Calculated properties

r²SCAN run on amorphous InGaZnO4 with a low mass density of 5.53 g cm⁻³, Zn atom (neighbours O at 1.87, 1.95 and 2.00 Å; nearest metal In at 3.02 Å; 2.02 Å from the defect) at an O vacancy (charge +1; the missing O was bonded to 2 In, 1 Ga and 1 Zn; nearest metals Ga at 1.7 Å, Zn at 2.0 Å, In at 2.5 Å, In at 2.9 Å and Ga at 3.2 Å) (remark: a learned potential made the glass; this form is never the stable one in HSE06) finished: net s spin on the atom (in its PAW sphere) = 0.019 electrons, net p spin on the atom (in its PAW sphere) = 0.025 electrons, net d spin on the atom (in its PAW sphere) = 0.012 electrons